Computed values

Q: What does TASK give for CsSnI3 (space group Pnma) (on the r2SCAN+rVV10 structure) (remark: it relaxed far from the starting structure)?
A: The calculated band-gap energy is 1.29 eV.